Calculated properties

Formula  Space group  System  Theory  Result
Ti2MoWGe4Si4  C222  -  vdW-DF  density of states within about 0.4 eV of the Fermi level 0.370 states/eV per atom
SrAl4S7  C2/c  +2% uniaxial strain along [010]  PBEsol  lowest optical phonon at the zone centre (negative if imaginary) 20.05 cm⁻¹; mean electronic relative permittivity 4.616; long-wavelength refractive index (mean over directions) 2.149
BaSbO3  R-3  -2.25% biaxial strain in the (11-20) plane  SevenNet-0 (machine-learned potential)  volume 15.4 Å³ per atom
GeSiC  P3m1, #156  P = 9 GPa  PET-OMat-S (machine-learned potential)  volume 13.2 Å³ per atom
Rh4AgLi  Pmmm, #47  sheared by +1.2% between the [010] and [001] axes  PBEsol  calculated band gap 0.00 eV
Rb2P5N  Fmmm, #69  -  LDA  formation energy 0.04 eV per atom
CaY2S3O  Cm, #8  -  PBEsol  static dielectric constant 13.7
Mg6CuGa  I4/mmm, #139  -  LAK  calculated band gap 0.00 eV
ZrRuNiSi2  I-4m2, #119  -  PBEsol  resistivity at 300 K 19.0 μΩ cm
MgAl2O4 spinel  -  uniaxial strain ε = +2% along [110]  optB88-vdW  calculated smallest direct gap 5.366 eV
Mg2PbHg3Se3Te3  Cm, #8  -  HSE06  lowest optical phonon at the zone centre (negative if imaginary) 28.47 cm⁻¹
Ca2CuZn3  R-3m  -  r²SCAN-L  density of states within about 0.2 eV of the Fermi level 0.536 states/eV per atom